DFT results

r²SCAN+D3(BJ) predicts that C8H4Cl2N2 [C2/c] (at 2 GPa) has a longest C bond length in the first coordination shell of 1.425 angstrom and a volume change of -11.05 %. HSE06+D3 predicts that C12H7NO3 [P-1] has a longest C bond length in the first coordination shell of 1.447 angstrom. r²SCAN+D3(BJ) gives C10H6F6N2O2 [P-1] (external pressure of 2 GPa) a longest C bond length in the first coordination shell of 1.406 angstrom and a volume change of -9.545 %. HSE06+D3 gives C2H7NS [Cc] a longest C bond length in the first coordination shell of 1.093 angstrom. HSE06+D3 predicts that C10H8Br2F2Sb2Pt [P-1] (-1% biaxial strain in the (100) plane) has a longest C bond length in the first coordination shell of 1.398 angstrom and an out-of-plane strain normal to (100) of 0.642 %. HSE06+D3 predicts that C5H10N2O7P2 [P-1] (external pressure of 6 GPa) has a longest C bond length in the first coordination shell of 1.524 angstrom and a volume change of -13.74 %. r²SCAN+D3(BJ) predicts that C8H8Br4 [P21/c] (external pressure of 1 GPa) has a longest C bond length in the first coordination shell of 1.497 angstrom and a volume change of -6.598 %. HSE06+D3 gives C8H12S4 [P-1] (external pressure of 3 GPa) a longest C bond length in the first coordination shell of 1.607 angstrom and a volume change of -17.50 %.